Computed values

Crystal & Symmetry & Case & Functional & Remark & Result \\
\hline
6R-TaSe2 & R3m & Pt substituting for Ta (site 1 of 2), 1 in 8 & DFT (r2SCAN) & - & average DOS within approximately ±0.4 eV of the Fermi level 0.497 states/eV per atom \\
monoclinic Sn₂ZnSr & P2₁/m, No. 11 & - & PET-MAD-S 1.6 (machine-learned potential) & without LO-TO splitting & maximum zone-center phonon frequency (no LO-TO splitting) 201 1/cm \\
rhombohedral Zn₄CdSe₄Te (112̄0) & R3m, No. 160 & d_slab = 4.1 Å & DFT (r2SCAN) & - & surface energy σ 0.24 J m⁻² \\
tetragonal GaIn₂As₂Sb & I4̄m2, No. 119 & - & hybrid DFT (HSE06) & doubtful: the gap is so narrow that the bands may be inverted & hole effective mass (harmonic mean over directions) 0.047 m0 \\
tetragonal Cr₂WTiN₂ & P4mm, No. 99 & oxygen-on-nitrogen substitution (next to 1 Cr, 1 Ti and 4 W), 1 of 8 replaced & DFT (r2SCAN) & - & average DOS within approximately ±0.4 eV of the Fermi level 0.397 states/eV per atom \\
monoclinic Ti₃Nb₂C₅ (100) & C2/m, No. 12 & d_slab = 4.4 Å & v2-sregTM & - & work function φ 4.19 eV \\
CsRb3Cd2Sn2 & Pm & neutral Rb vacancy (site 1 of 3), 32-atom cell, from the pure elements & DFT-PBEsol & - & defect formation enthalpy ΔHf 1.15 eV \\
trigonal FeMgRbCsH₆ & P3m1, No. 156 & - & DFT (r2SCAN) & - & Debye characteristic temperature from elastic data 273.1 K \\
A15 triniobium aluminide & - & bismuth-on-niobium substitution, 1 of 24 replaced & DFT-PBEsol & - & average DOS within approximately ±0.4 eV of the Fermi level 1.015 states/eV per atom \\
rhombohedral Ga₄Zr₈BC₃ & R3̄m, No. 166 & - & DFT (r2SCAN) & - & average DOS within approximately ±0.4 eV of the Fermi level 0.404 states/eV per atom; Zr₂GaC–Zr₂GaB mixing energy (R3̄m endmembers as reference) -0.552 meV per atom \\
Ca3Hg2P4 & C2/m & - & PET-OMAD-S (machine-learned potential) & - & Hill shear modulus 31.07 GPa; E_Hill 78.70 GPa; highest Γ-point phonon frequency of the simulation cell 401.6 1/cm; Poisson's ratio (Voigt–Reuss–Hill average) 0.267; longitudinal sound speed in the polycrystalline material 4.183 km s⁻¹; polycrystalline shear wave velocity 2.360 km s⁻¹ \\
rhombohedral Al₃RhHf₂ & R3̄m, No. 166 & neutral rhodium-on-hafnium antisite, cell size N_atoms = 24 & hybrid DFT (HSE06) & - & average DOS within approximately ±0.4 eV of the Fermi level 0.474 states/eV per atom \\
Pd7Cu & Fm-3m & neutral Pd vacancy (next to 12 Pd), 32-atom cell & DFT (r2SCAN) & - & average outward movement of the atoms coordinating the defect site -0.049 angstrom; greatest distance moved by any host atom 0.049 angstrom \\
monoclinic RhNb (010) & P2₁/m, No. 11 & d_slab = 9.1 Å & HSE03 & - & work function φ 4.49 eV \\
orthorhombic Cu₂SiSe₃ (100) & Cmc2₁, No. 36 & d_slab = 5.7 Å & DFT (r2SCAN) & - & calculated smallest direct gap 1.620 eV \\
LaYGa2 & P4/mmm & neutral Y-on-Ga antisite, 32-atom cell, from the pure elements & SOGGA11 & doubtful: it includes the strain energy of another functional's geometry & defect formation enthalpy ΔHf 1.90 eV \\
tetragonal HgLiFrS₂ & I4̄m2, No. 119 & indium-on-mercury substitution, with 11.1% indium & DFT (r2SCAN) & - & calculated largest energy gap near the Fermi level 1.456 eV; calculated E_gap (HOMO-LUMO) 0.000 eV \\
orthorhombic GaInNAs & Pmm2, No. 25 & neutral native gallium interstitial, supercell size: 32 atoms, reference: pure elements & hybrid DFT (HSE06) & doubtful: it includes the strain energy of another functional's geometry & defect formation enthalpy ΔHf 1.27 eV \\
monoclinic In₂PdSc & C2/m, No. 12 & lead-on-indium substitution (12-fold site), 1 of 16 replaced & DFT (r2SCAN) & - & substitution energy 0.30 eV \\
orthorhombic C₃N & Cmmm, No. 65 & neutral carbon vacancy (site 1 of 2), cell size N_atoms = 32 & sX-LDA & doubtful: differences from other cells or methods may come from unequal k-meshes, smearings or other settings & largest local magnetic moment (spin contribution) 0.696 Bohr magnetons \\
tetragonal Fe₂CaSi₂ (101) & I4/mmm, No. 139 & d_slab = 10.8 Å & DFT (LDA) & - & work function φ 4.49 eV \\
trigonal TaHf₂C₂N (112̄0) & P3m1, No. 156 & d_slab = 9.6 Å & hybrid DFT (HSE06) & - & average DOS within approximately ±0.2 eV of the Fermi level 0.249 states/eV per atom \\
stannite HgCu₂SiTe₄ & - & zinc-on-mercury substitution, 1 of 5 replaced & PET-OMat-S (machine-learned potential) & - & substitution energy -0.51 eV \\
orthorhombic HgCuSeBr & Pmma, No. 51 & cadmium-on-mercury substitution (site 2 of 2), 1 of 8 replaced & hybrid DFT (HSE06) & - & calculated largest energy gap near the Fermi level 1.642 eV; calculated E_gap (HOMO-LUMO) 1.642 eV \\
tetragonal Cu₅Rh₄ & I4/mmm, No. 139 & aluminum-on-copper substitution (next to 4 Cu and 8 Rh), 1 of 15 replaced & N12 & - & average DOS within approximately ±0.4 eV of the Fermi level 1.069 states/eV per atom \\
Ag₂LaLiP₂ & - & (101̄0)-oriented slab, ~15 Å thick, indexed on the ordered crystal's axes & hybrid DFT (HSE06) & - & CBM depth below vacuum 4.26 eV \\
HfS₂Cl₂ & - & tellurium-on-chlorine substitution in a sheet, 1 of 12 replaced & DFT (r2SCAN) & - & net spin magnetisation per cell 1 Bohr magnetons; largest local magnetic moment (spin contribution) 0.451 Bohr magnetons \\
rhombohedral ZnHg₃MgTe₅ (112̄0) & R3m, No. 160 & d_slab = 6.8 Å & r2SCAN+D3(BJ) & - & CBM depth below vacuum 3.85 eV \\
monoclinic Al₈Cu₄Ca & C2/m, No. 12 & - & DFT (LDA) & - & average DOS within approximately ±0.4 eV of the Fermi level 0.243 states/eV per atom \\
cubic AlCuPtMn (110) & F4̄3m, No. 216 & d_slab = 4.2 Å & PBEsol+SOC & doubtful & average DOS within approximately ±0.2 eV of the Fermi level 0.601 states/eV per atom \\
rhombohedral PbRu₈B₉ & R3m, No. 160 & two dopants in close proximity & HSE12+SOC & - & average DOS within approximately ±0.4 eV of the Fermi level 0.182 states/eV per atom \\
tetragonal Cu₅Ni₄ (100) & I4/mmm, No. 139 & d_slab = 11.2 Å & DFT-PBEsol & - & average DOS within approximately ±0.2 eV of the Fermi level 1.112 states/eV per atom; spin polarisation in the vicinity of the Fermi level -49.59 %; largest local magnetic moment (spin contribution) 0.605 Bohr magnetons \\